Calculated properties

crystal & symmetry & case & functional & remark & result \\
\hline
(110) face of alpha-PdCl$_2$ & - & reaction PdI2* → Pd vacancy + PdI2(g) at a top Pd atom (originally bonded to 4 Cl), periodic surface cell, 1.55 nm² in area & rev-vdW-DF2//r2SCAN+rVV10 & not checked against measurements; another spin state is close in energy & desorption energy (E$_{des}$) of the etch product 4.61 eV \\
wurtzite GaN co-doped with Mg (25% of cation sites) and Mo (8.33% of cation sites) & - & zero stress, one Ga$_{32}$Mg$_{12}$Mo$_4$N$_{48}$ special quasirandom structure (SQS) & r²SCAN & the same calculation in HSE06 missed its lab check & computed band gap (counting any defect levels) 0.46 eV \\
shorted MIM capacitor with a wurtzite GaN(0001) layer and SrVO$_3$(001) electrodes (SrO termination) & - & cubic-phase perovskite SrVO$_3$ strained onto a film of 8 cation planes, atomically abrupt contacts, single-domain state & r2SCAN+rVV10 & not checked against measurements; an electrode reconstructed; carriers spilled into the film in r2SCAN+rVV10, so barriers and fields reflect a pinned band edge, not the interface & zero-field out-of-plane polarisation of the structure at the film centre, referenced to the layered hexagonal structure 125.5 μC cm⁻² \\
N out-diffusion at the ferromagnetic Co(0001) surface & - & surface coverage of 4.2 N atoms per nm², 2 per supercell, most weakly adsorbed atom going from its most favorable site no deeper than 2.15 Å to its most favorable surface site, the rest left on the surface & r2SCAN+rVV10 + harmonic transition-state theory on rescaled rev-vdW-DF2 geometries and vibrations & not checked against measurements; a lower route may have been missed & log10 of the rate coefficient in 1/s at 200 °C 4.0; log10 of the rate coefficient in 1/s at 300 °C 5.5; log10 of the rate coefficient in 1/s at 400 °C 6.7 \\
α-cristobalite SiO$_2$(101) surface with 4.9 single silanol groups per nm² & - & O atom (in H5O3Si2; bonded to 2 O) of the adsorbed product of the step O-SiH2(SiH3)* + O3 → O-SiH(SiH3)(OOOH)* (earlier: Si3H8 binds at O-H and loses SiH3 as SiH4), at a coverage of 0.61/nm² & PBEsol ΔSCF on r2SCAN+rVV10 geometries & not checked against measurements; the product may have lower forms; less sure, as electrons probably drifted into a level that the hole pulls down & O 1s core-level shift relative to O bonded to 2 O in gas-phase O$_3$ -6.84 eV \\
single-layer h-BN (no substrate) with Cd_B next to V_N & - & - & HSE06 & - & stable charge state at midgap Fermi level 0.00 e; maximum stable defect charge q$_{max}$ 0.00 e; q$_{min}$ (stable charge states) -1 e \\
NbSi$_2$ (niobium disilicide) & P6$_2$22, hexagonal & point defect Mn$_{\mathrm{Nb}}$ & r²SCAN & - & Bader charge on Mn 0.47 e; μ(Mn) 2.64 Bohr magnetons; relaxation volume -5.2 Å^3; nearest Mn–Si separation 2.56 Å; nearest Mn–Nb separation 3.24 Å \\
the third transition state in the aqueous oxidation of the Ga-P bond of Ga(OH)2(H2O)-PH2 (a cluster model of GaP) by H2O2 & - & 1 further explicit water, etchant at 1 mol/L, multistep oxidation; at this point: P-O forms, Ga-P breaks, O-O breaks and H transfer & ωB97M-V/SMD//B3LYP-D4 & probably too high, as this functional overestimates saddles with a long O-O bond & WBI(Ga–P_leaving) 0.21; IAO charge on the central Ga atom 1.31 e; IAO charge on the leaving P 0.38 e \\
bare Ru(0001) slab & - & surface Ru atom (bonded to 9 Ru, and to O of the adsorbate; 0.1 Å above the adsorbate-free surface's top heavy atom; one of 3 alike) beside intact adsorbed Ti(OiPr)4, at a coverage of 0.63/nm² & PBEsol ΔSCF on r2SCAN+rVV10 geometries & its lab check passed, but had no case like this & Ru 3d5/2 binding energy (referenced to the Fermi level, calibrated to one measured line) 279.85 eV; XPS chemical shift of Ru 3d5/2 from the substrate component -0.14 eV \\
bare tetragonal SrTiO3(001), TiO2-ended & - & etch step *TiCl + HCl(g) → *TiCl-Cl + H (on 1 O) (HCl splitting its H-Cl bond; once the site has reacted with 1 HCl), 1.21 nm² cell & RPBE//r2SCAN+rVV10 & not checked against measurements; a higher saddle may lie on the way; other bonds change too; the product isn't quite the equation's; the saddle covers only a later part of the step; the saddle covers only part of the step; the saddle may be that of another motion & reverse activation energy 1.02 eV \\
amorphous phase of In-Ga-Zn-O with 3:2:1 cation stoichiometry & - & Zn atom (bonded to 6 O at 2.08 to 2.47 Å), quenched, defect-free, sample ID 5 & r2SCAN with semicore states & such values missed their lab check; a learned potential made the glass & C_Q (e²qQ/h) of ⁶⁷Zn 21.2 MHz \\
HfO$_2$:Sc (Pca2₁, 6.25% cation-site substitution, 1.56% of O sites vacant for charge balance) & - & epitaxially strained to the (111) plane of the polar phase at 0% biaxial strain, in its own lowest-energy orientation, single Hf$_{30}$Sc$_2$O$_{63}$ SQS & PBEsol & not checked against measurements & shortest lattice parameter of the pseudocubic cell 5.023 Å; second-longest pseudocubic lattice parameter 5.052 Å; longest pseudocubic lattice parameter 5.219 Å \\
gas-phase reaction Ru(EtCp)(dmpd) + Si(NH2)4 → Ru(EtCp)(NH2) + Si(NH2)3(CH(C(CH2)(CH3))2) & - & second reactant: a molecular model of an amino group; surface modeled: silicon nitride; dmpd: 2,4-dimethylpentadienyl & ωB97M-V//ωB97X-D3(BJ) & not checked against measurements; another of the model's groups binds in the highest saddle, which may lie too low & singlet TS enthalpy at 298 K with respect to the isolated reactants (step 1 of 2) 198.3 kJ/mol \\
the reaction Rh(acac)(cod)* → Rh(cyclo[CH2CH2CHCHCH2CHCHCH])(acac)* + H* on Rh(211) precovered with 11.2 H per nm² & - & 1.78 nm² cell, acac: acetylacetonate, cod: 1,5-cyclooctadiene & harmonic transition-state theory on optB88-vdW//rev-vdW-DF2 & the same calculation in rev-vdW-DF2 missed its lab check on clean surfaces' barriers; may be too fast, as any rise to the separated fragments isn't counted & log₁₀ of the forward rate constant k$_f$ (s⁻¹) at 200 °C 3.8; log₁₀ of the forward rate constant k$_f$ (s⁻¹) at 300 °C 5.4; log₁₀ of the forward rate constant k$_f$ (s⁻¹) at 400 °C 6.6 \\
HfC (hafnium carbide) & Fm$\bar{3}$m, cubic & point defect Ru$_{\mathrm{C}}$ & PBEsol on r2SCAN geometries & not checked against measurements & solution energy of Ru relative to bulk Ru and diamond 6.95 eV \\
amorphous In-Zn oxide (In:Zn = 1:1) & - & O atom (bonded to 2 In and 2 Zn; 3.58 Å from the defect) at interstitial H (charge -1; as H on metal; nearest metals Zn at 1.6 Å, In at 2.0 Å, Zn at 2.4 Å, Zn at 2.7 Å and Zn at 3.1 Å) & r²SCAN & not checked against measurements; a learned potential made the glass; usually not the lowest form at this charge; includes a lasting rearrangement of the glass; without the cell's charged background, about 0.2 eV higher per unit of positive charge; with the core hole its sign may differ & ΔE$_B$(O 1s, initial state) with respect to the pristine-film O average 0.08 eV; initial-state oxygen 1s core-electron binding energy minus that of the same atom without the defect -0.05 eV \\
amorphous In-Ga-O with In:Ga = 2:1 & - & mean spectrum of 8 random O atoms, pristine, quenched model 2, 1 eV broadening, energies calibrated against the measured ZnO peak & r2SCAN with half a core hole & not checked against measurements; a learned potential made the glass & peak absorption cross section at the oxygen K edge (1st peak out of 2) 0.93 Mb; O K-edge absorption cross section at the 2nd of 2 peaks 0.90 Mb \\
Si (silicon) & - & Zn$_{\mathrm{Si}}$-Na$_{\mathrm{i}}$ complex, overall spin moment 1 μB when the defect charge is 0, 0 μB when it is -1 & DD-r2SCAN & such values missed their lab check & classical (Franck-Condon) emission energy for radiative electron capture at charge 0 0.67 eV; vertical photoionization energy for electron emission from charge state -1 0.95 eV; vertical transition energy for radiative hole capture, initial charge state -1 0.20 eV; vertical excitation energy from the VBM to the defect level, initial charge state 0 0.47 eV \\
CO adsorbed on 4H-SiC(000-1), with one H on each top C atom & - & coverage 1.02 per nm², intact & RPBE-D3//r2SCAN+rVV10 & not checked against measurements & ΔE$_{ads}$ (negative means binding) -0.13 eV \\
Hf & P63/mmc & Cr on Hf's site at the I2 stacking fault on (0001) & r²SCAN & - & nearest-neighbour distance of Cr at the site closest to the fault plane 3.124 Å; distance between Cr and its closest neighboring atom, far from the fault 3.088 Å; relaxation volume Ω$_{rel}$ in the bulk-like region distant from the fault -5.9 Å^3 \\
non-crystalline SiCN hydrogenated to 21 at.% H (cell formula Si$_{46}$N$_{32}$C$_{26}$H$_{28}$) & - & reaction Si-N + HCl → Si-Cl + H-N of one molecule with one Si-N bond, one typical site, d(Si–N) = 1.73 Å, ∠Si–N–Si = 123° and 126° to this bond, attacked Si coordination 1 H + 2 N + 1 C, leaving N coordination 3 Si & r2SCAN+rVV10 & this method missed its lab check on reaction energies; the glass is a bond-switching model; other bonds change too; this glass's gap and easiest reactions may be those of defects; the molecule splits at another bond first; the attacked bond doesn't fully break & Gibbs free energy of reaction at 25 °C with each gas at 1 bar 2.95 eV; Gibbs free energy of reaction at 400 °C with each gas at 1 bar 3.59 eV; Gibbs free energy of reaction at 900 °C with each gas at 1 bar 4.43 eV \\
solid Li4Rb4(OtBu)8 & - & molecular crystal, space group P21, 2 formula units per primitive cell & PBE0-D4//rev-vdW-DF2 & the same calculation in rev-vdW-DF2 missed its lab check on differences between like compounds & ΔE$_{sub}$ (static, no vibrations) 142.6 kJ/mol; ΔH$_{sub}$(298 K) estimated as ΔE$_{static}$ − 2RT 137.6 kJ/mol; D4 dispersion contribution to the static sublimation energy 170.1 kJ/mol \\
amorphous In-Zn-O with In:Zn = 1:2 & - & O atom (bonded to 2 In and 1 Zn; 3.60 Å from the defect) at interstitial H (charge -1; as a hydroxyl; nearest metals Zn at 2.5 Å, In at 2.8 Å, Zn at 2.9 Å, Zn at 3.1 Å and In at 3.1 Å) & r²SCAN & such values missed their lab check; a learned potential made the glass; it may ionize in a larger cell; metals trap two of the electrons, and in HSE06 such forms are almost never as stable as charge +1 & ¹⁷O quadrupole coupling C_Q (eQV_zz/h) 4.82 MHz; EFG tensor asymmetry 0.14 \\
θ-alumina & C2/m, monoclinic & point defect Hf$_{\mathrm{Al}}$, charge 0, spin 1/2, on the Al site with 6 O at a mean 1.93 Å, about Cs symmetry, nucleus: Al with 4 O at 1.76 to 1.79 Å, 3.0 Å from the atom with the most spin, mean of 2 alike & HSE06 & the isotropic part lacks core polarization & principal ²⁷Al hyperfine coupling of smallest magnitude 6.21 MHz; intermediate-magnitude principal component of A(²⁷Al) 7.09 MHz; largest-magnitude principal component of A(²⁷Al) 23.4 MHz \\